Calculated properties

HSE06 on r2SCAN+rVV10 geometries predicts that a 5-layer stack of H-MoTe2 in AbA BcB CaC AbA CaC stacking (site order: bottom to top, uppercase = anion) (remark: not checked against measurements) has a vacuum-aligned VBM at Γ (upper-side vacuum) of -5.126 eV, a layer-projected weight of the valence band maximum (VBM) on layer 1 from the bottom of 0.00 %, a layer-projected weight of the valence band maximum (VBM) on layer 2 from the bottom of 7 %, a layer-projected weight of the valence band maximum (VBM) on layer 3 from the bottom of 33 %, a layer-projected weight of the valence band maximum (VBM) on layer 4 from the bottom of 47 % and a layer-projected weight of the valence band maximum (VBM) on layer 5 from the bottom of 12 %.
HSE06 on r2SCAN+rVV10 geometries predicts that an Al2Te3 monolayer in the α-In2Se3 structural family (geometry optimized from a polar guess, CN 4 metal at the bottom and CN 6 metal at the top) (remark: not checked against measurements) has a VB maximum at 0.26 of the Γ-to-M segment (upper vacuum level set to zero) of -6.036 eV and a CBM energy at the M point referenced to the top-surface vacuum level of -4.567 eV.